compound & space group & case & theory & remark & substitution energy [eV] \\
\hline
Ca4Cu & P-1 & Cu-site Li, 1 of 6 replaced & HSE06 & - & 0.31 \\
Hf3Zr3In & P63/m & Zr-site Ti, 1 of 12 replaced & r2SCAN & - & 0.26 \\
Cs2Li3GaO4 & Ibam & Mn substituting for Li (site 2 of 2), 1 in 12 & HSE06 & doubtful: it includes the strain energy of another functional's geometry & 3.11 \\
C15 TiCo2 & Fd-3m & Mg substituting for Ti, 1 in 8 & PBEsol & - & 1.06 \\
Sn4SbAs2 & I-42m & Sb-site Cd, 1 of 5 replaced & r2SCAN & - & -0.25 \\
CaLa2CSn & P2/m & Sn-site Si, 1 of 6 replaced & MACE-MPA-0 (machine-learned potential) & - & 1.04 \\
SnGe5 & C2221 & Ge-site Ga (site 2 of 4), 1 of 20 replaced & HSE06 & doubtful: it includes the strain energy of another functional's geometry & 0.21 \\
Nb4VRu & P4/mmm & Ru-site Pt, 1 of 4 replaced & HSE06 & - & 0.08 \\
Rh3Sn & Pm-3m & Sn-site In, 1 of 8 replaced & PBEsol & - & 0.57 \\
Zn2SiO4 & I-42d & Zn-site Ru, 1 of 16 replaced & PBEsol & - & 5.25 \\
TaNi4Cu & F-43m & Ni-site Al, 1 of 16 replaced & r2SCAN & - & -0.58 \\
Cd3SSeTe & P63mc & P substituting for S, 1 in 6 & r2SCAN+rVV10 & doubtful: it includes the strain energy of another functional's geometry & 2.18 \\
W2VReS8 & Pmm2 & S-site As (site 4 of 4), 1 of 16 replaced & MACE-MPA-0+D3(BJ) (machine-learned potential) & - & 1.11 \\
L10 AuCu & P4/mmm & Cu-site Si, 1 of 16 replaced & r2SCAN+SOC & - & 0.63 \\
Ga7AlP2As6 & R3m & In substituting for Ga (site 4 of 7), 1 in 21 & HSE06 & doubtful: it includes the strain energy of another functional's geometry & 0.26 \\
HfSe3 & P21/m & Se-site Nb (site 1 of 3), 1 of 24 replaced & PET-MAD-S 1.6+D3(BJ) (machine-learned potential) & - & -0.30 \\
6R-TaSe2 & R3m & Ta-site Co (site 2 of 2), 1 of 8 replaced & r2SCAN & doubtful: it includes the strain energy of another functional's geometry & 2.31 \\
GeBi4Te7 & P-3m1 & Er substituting for Bi (site 2 of 2), 1 in 12 & mBEEF & doubtful: it includes the strain energy of another functional's geometry & -3.51 \\
TaRuPd2 & P4/mmm & Ta-site Zr, 1 of 8 replaced & vdW-DF3-opt1 & doubtful: it includes the strain energy of another functional's geometry & -0.80 \\
Ta5Nb3C2N2 & P3m1 & Nb-site Sb (site 1 of 3), 1 of 12 replaced & r2SCAN+rVV10 & - & 4.39 \\
Zr2Ir3Ni3 & Pmmm & Cu substituting for Ni (next to 6 Ir, 2 Ni and 4 Zr), 1 in 12 & PBEsol & - & 0.27 \\
Zr2TiMoC4 & R3m & B substituting for C (next to 3 Mo and 3 Zr), 1 in 16 & PBEsol & - & 0.06 \\
Pt3In8Ga & Pm-3m & Pt-site Al, 1 of 6 replaced & PBEsol & - & 1.87 \\
Au2CuIn2Sn & P-4m2 & Zn substituting for Cu, 1 in 4 & MACE-MPA-0 (machine-learned potential) & - & -0.68 \\